First-principles data

Formula, System, Method, Remark, Result
adsorbate-free Mo (110) facet, "C atom (in C6H6N; bonded to H and 2 C, and to 2 Mo of the surface; one of 2 alike) of the adsorbed product of the step aniline → NHPh* + H* (aniline dissociates at a bond to H), adsorbate coverage of 0.89 per nm²", RPBE ΔSCF on r²SCAN+rVV10 geometries, "its lab check passed, but had no case like this; the product may have lower forms", binding energy E_b of the carbon 1s level with respect to the Fermi energy after calibration to one experimental line 284.58 eV
"oxygen-deficient ferroelectric o-phase HfO2 (Pca2_1), uncompensated, O-site vacancy fraction 6.25%", "relaxed lattice, Hf32O60 simulation cell", r²SCAN+rVV10, -, average Z*_Born(Hf) 5.04 e; average Z*_Born(O) -2.69 e
a 4-atom Rh cluster on β-Si3N4(10-10) with 4.5 NH2 and 4.5 NH per nm², lowest flat-lying form, r²SCAN+rVV10, may include a change of the surface itself; a lower flat form between the capping groups may have been missed; the flat form isn't level, "d_min(Rh-Rh) in the cluster 2.40 Å; shortest distance to a surface N atom 2.23 Å; overall charge state of the cluster from Bader charge analysis -0.25 e; sum of the Hirshfeld spin moments of the cluster atoms 3.9 μB; metal–support adhesion energy of the whole cluster, with the free cluster held in its adsorbed shape (positive if bound) 3.73 eV"
a-InZnO (In:Zn = 2:1), "O atom (bonded to 4 In; 3.28 Å from the defect) at an O vacancy holding one H (charge +1; as H on metal; the missing O was bonded to 4 In; nearest metals In at 2.1 Å, In at 2.2 Å, In at 2.6 Å, In at 3.0 Å and In at 3.5 Å)", LAK on r²SCAN geometries, such values missed their lab check; a learned potential made the glass, C_Q(¹⁷O) 1.19 MHz
3C-SiC (space group F-43m) doped with 3.0×10²¹ cm⁻³ Te occupying 6.25% of the C sites, "periodic dopants in the neutral charge state, lattice vectors of the r2SCAN-relaxed undoped host, spin-orbit effects omitted", TASK on r²SCAN geometries, not checked against measurements, mean energy of the Te p level in the valence band (above the valence band edge) -0.96 eV; bottom of the Te p level in the valence band (above the valence band edge) -1.55 eV; top of the Te p level in the valence band (above the valence band edge) -0.35 eV; filling of the Te p level in the valence band 100 %; share on Te of the Te p level in the valence band 29 %
amorphous AlN, "one Kr atom, at one cell's bottleneck, centred 0.85 Å from the nearest atom of the undisturbed glass, closest contact Kr to N 2.60 Å", r²SCAN on r²SCAN+rVV10 geometries, not checked against measurements; a learned potential made the glass; bonds of the glass change; the gas only turns or shifts at the saddle; a lower path may be missing, "activation energy for permeation, from the gas phase to the top of the easiest path through the glass 9.42 eV; E_a for diffusion (highest transition state on the easiest route through the glass vs. the most stable site) 4.30 eV"
the gas-phase dissociative electron attachment e⁻ + Nb(NtBu)(NEt2)3 → Nb(NEt2)3⁻ + NtBu, -, r²SCAN-D4//ωB97X-D3(BJ), not checked against measurements; the double hybrid and the other functionals disagree, thermodynamic threshold (T = 0 K) 5.23 eV
gaseous Hf(OEt)4, name: tetraethoxohafnium, binary-encounter-Bethe (BEB) theory on Hartree-Fock orbitals with an ωB97M-V threshold, not checked against measurements; Hartree-Fock's electronic state may differ from DFT's, total electron-impact ionization cross section at 70 eV 30.8 Å²; total electron-impact ionization cross section at 100 eV 30.7 Å²; total electron-impact ionization cross section at 200 eV 25.2 Å²; total electron-impact ionization cross section at 500 eV 15.1 Å²; total electron-impact ionization cross section at 1000 eV 9.27 Å²